compound & symmetry & case & method & remark & result \\
\hline
RuTe2 & Pa-3 & (001) surface, 6.4 Å film & PBEsol & - & mean nearest-neighbour distance 2.572 Å; film thickness measured between the outermost atomic centers 4.757 Å; minimum interatomic distance 2.561 Å \\
D019 WCo$_3$ & No. 194 & (0001) surface plane, 4.1 Å thin film & PBE & - & mean nearest-neighbour distance 2.390 Å; film thickness measured between the outermost atomic centers 2.027 Å; minimum interatomic distance 2.390 Å \\
Cu$_2$NI & No. 119 & (100) surface plane, 7.1 Å thin film & LDA & - & mean nearest-neighbour distance 1.982 Å; film thickness measured between the outermost atomic centers 6.885 Å; minimum interatomic distance 1.775 Å \\
fcc titanium & - & (001) surface plane, 8.2 Å thin film & PBE & - & mean nearest-neighbour distance 2.759 Å; film thickness measured between the outermost atomic centers 6.211 Å; minimum interatomic distance 2.759 Å \\
tetragonal rutile vanadium(IV) oxide & - & (100) surface plane, 9.1 Å thin film & PBEsol & - & mean nearest-neighbour distance 1.829 Å; film thickness measured between the outermost atomic centers 8.769 Å; minimum interatomic distance 1.748 Å \\
scheelite-type thorium orthogermanate & - & (001) surface plane, 5.7 Å thin film & r²SCAN & - & mean nearest-neighbour distance 1.859 Å; film thickness measured between the outermost atomic centers 4.567 Å; minimum interatomic distance 1.751 Å \\
TiWCr$_2$C$_2$ & No. 99 & (110) surface plane, 4.3 Å thin film & PBEsol & doubtful & mean nearest-neighbour distance 1.983 Å; film thickness measured between the outermost atomic centers 2.408 Å; minimum interatomic distance 1.927 Å \\
Sb4SeTe5 & Cm & (010) surface, 4.2 Å film & PBE & - & mean nearest-neighbour distance 2.743 Å; film thickness measured between the outermost atomic centers 4.603 Å; minimum interatomic distance 2.584 Å \\
rock-salt hafnium mononitride & - & (110) surface plane, 9.6 Å thin film & PBE & - & mean nearest-neighbour distance 2.207 Å; film thickness measured between the outermost atomic centers 7.898 Å; minimum interatomic distance 2.148 Å \\
CrSBr & Pmmn & sheet, 2 layers & rev-vdW-DF2 & - & mean nearest-neighbour distance 2.422 Å; thickness d from the bottommost to the topmost atom 13.68 Å; average layer spacing d$_{avg}$ 8.054 Å \\
cuprous chloride (CuCl) & - & (110)-oriented slab, ~9 Å thick, outermost Cl replaced by F & PBEsol & - & mean nearest-neighbour distance 2.098 Å; thickness d from the bottommost to the topmost atom 6.161 Å; nearest-neighbour separation between a substitutional atom and the host film 1.926 Å \\
MoAl$_{12}$ & No. 204 & (001) surface plane, 7.5 Å thin film & PBEsol & - & mean nearest-neighbour distance 2.675 Å; film thickness measured between the outermost atomic centers 6.297 Å; minimum interatomic distance 2.642 Å \\
AgCu$_3$O$_2$ & No. 166 & (0001) surface plane, 9.2 Å thin film & PBE & - & mean nearest-neighbour distance 1.926 Å; film thickness measured between the outermost atomic centers 8.110 Å; minimum interatomic distance 1.826 Å \\
CdPTe3 & R-3 & sheet, 2 layers & rev-vdW-DF2 & - & mean nearest-neighbour distance 2.544 Å; thickness d from the bottommost to the topmost atom 10.69 Å; average layer spacing d$_{avg}$ 6.944 Å \\
WMo$_5$ & No. 10 & (100) surface plane, 10.8 Å thin film & PBEsol & - & mean nearest-neighbour distance 2.574 Å; film thickness measured between the outermost atomic centers 9.439 Å; minimum interatomic distance 2.443 Å \\
PtPdSe$_4$ & No. 14 & (010) surface plane, 11.6 Å thin film & PBEsol & - & mean nearest-neighbour distance 2.403 Å; film thickness measured between the outermost atomic centers 9.429 Å; minimum interatomic distance 2.355 Å \\
CrMnP$_2$S$_6$ & No. 5 & 2D sheet, 1 layer thick & rev-vdW-DF2 & - & mean nearest-neighbour distance 2.150 Å; thickness d from the bottommost to the topmost atom 3.089 Å; unit-cell parameter a 5.893 Å \\
NbMo & No. 65 & (100) surface plane, 9.7 Å thin film & PBE & - & mean nearest-neighbour distance 2.706 Å; film thickness measured between the outermost atomic centers 7.995 Å; minimum interatomic distance 2.641 Å \\
CoPd & No. 166 & (11-20) surface plane, 9.2 Å thin film & PBEsol & - & mean nearest-neighbour distance 2.480 Å; film thickness measured between the outermost atomic centers 7.990 Å; minimum interatomic distance 2.332 Å \\
Co$_4$Cu & No. 71 & (001) surface plane, 18.2 Å thin film & LDA & - & mean nearest-neighbour distance 2.376 Å; film thickness measured between the outermost atomic centers 16.87 Å; minimum interatomic distance 2.349 Å \\
CuZnAl4 & I422 & (100) surface, 9.1 Å film & PBEsol & - & mean nearest-neighbour distance 2.494 Å; film thickness measured between the outermost atomic centers 7.465 Å; minimum interatomic distance 2.432 Å \\
Ga4Te2SeS & - & sheet & PBE & - & mean nearest-neighbour distance 2.493 Å; thickness d from the bottommost to the topmost atom 5.140 Å; unit-cell parameter a 3.945 Å; b-axis lattice constant 6.780 Å; Ga–neighbour distance averaged over the 4 closest atoms 2.543 Å \\
zinc-blende BP & F-43m & (110) surface, 16.0 Å film & PBEsol & - & mean nearest-neighbour distance 1.938 Å; film thickness measured between the outermost atomic centers 14.67 Å; minimum interatomic distance 1.890 Å \\
NaMnP & No. 129 & (100) surface plane, 7.5 Å thin film & PBE & - & mean nearest-neighbour distance 2.504 Å; film thickness measured between the outermost atomic centers 6.148 Å; minimum interatomic distance 2.249 Å \\